| Crystal | Symmetry | Case | Method | Ionisation energy [eV] |
|---|---|---|---|---|
| trigonal SrPdWO6 | No. 149 | (11-22)-oriented surface, outermost layer O, subsurface 2 O, from the bulk band edges | r2SCAN | 6.85 |
| half-Heusler TiPtGe | - | (100)-oriented surface, outermost layer Pt, subsurface TiGe, from the bulk band edges | r2SCAN | 5.10 |